Simulation summary

ordered Ba$_{0.25}$Sr$_{0.75}$SnO$_{2}$ (No. 1) / PBEsol / average distance from Sr to its 6 nearest neighbors 2.670 Å
BaSr2Ca3Hg4 (Pm) / PBEsol / average distance from Sr to its 6 nearest neighbors 3.379 Å / average distance from Ba to its 6 nearest neighbors 3.485 Å
SrCH$_{2}$O$_{3}$Cl (No. 12) / PBEsol / average distance from Sr to its 6 nearest neighbors 2.586 Å
SrCaMg2O8 (P-1) / PBEsol / average distance from Sr to its 6 nearest neighbors 2.511 Å